{"compound": "tetragonal Sc₂Pt₂Ni₂ZnIn", "space_group": "P-4m2", "method": "optPBE-vdW", "electronic DOS in a window of about ±0.4 eV centered on the Fermi energy [states/eV per atom]": 0.614}
{"compound": "rhombohedral Al₂NP", "space_group": "R3m", "system": "-3.6% (0001) biaxial strain, out-of-plane dimension fixed", "method": "r2SCAN+D3(BJ)", "mean distance to the closest neighbouring atom [Å]": 1.982, "minimum first-shell coordination distance d_min of P [Å]": 2.202, "distance from phosphorus to the furthest atom in its first coordination sphere [Å]": 2.292}